Simulation summary

According to DFT (PBE), ScInN2 in P3m1 has a bulk modulus of 129 GPa.
In the lab, HgS (P3121) shows a formation enthalpy of -58.2 kJ/mol (298 K, red form). According to DFT (PBE), HgS in P63mc has a formation energy of -0.12 eV per atom.